Computed values

| Compound | Symmetry | Theory | Density of states within about 0.2 eV of the Fermi energy [states/eV per atom] |
|---|---|---|---|
| tetragonal AuGaYZn2 | I-4m2 | PBEsol+SOC | 0.486 |